Computed values

Task: estimate the r2SCAN meta-GGA result for NaSbTe₂ in P3m1, trigonal.
Answer: cell volume per atom 40.0 Å3/atom

Task: estimate the DFT (PBE) result for CdMnSe₂ in I4₁/amd, tetragonal.
Answer: cell volume per atom 21.7 Å3/atom

Task: estimate the PET-OMat-S (machine-learned potential) result for GaN₄Sc₃ in P2₁/m, monoclinic.
Answer: cell volume per atom 11.1 Å3/atom

Task: estimate the DFT-LDA result for GaAl2B3N6 in Amm2 (at 4 GPa).
Answer: cell volume per atom 10.1 Å3/atom